With DFT-r2SCAN, we obtain for W on In's site in InAl7N8 (Cm) (an ordered alloy) a shortest W–N separation, defect charge 0 of 1.99 Å, an off-center distance of the W dopant, charge state 0 of 0.23 Å, a shortest W–N separation, defect charge -1 of 2.02 Å and an off-center distance of the W dopant, charge state -1 of 0.22 Å.

With DFT-r2SCAN, we obtain for interstitial W in ScAl7N8 (Cm) (an ordered alloy) a shortest W–N separation, defect charge +6 of 1.82 Å, a shortest W–N separation, defect charge +5 of 1.83 Å, a shortest W–N separation, defect charge +4 of 2.02 Å, a shortest W–N separation, defect charge +3 of 2.14 Å, a shortest W–N separation, defect charge +1 of 2.26 Å and a shortest W–N separation, defect charge 0 of 2.19 Å.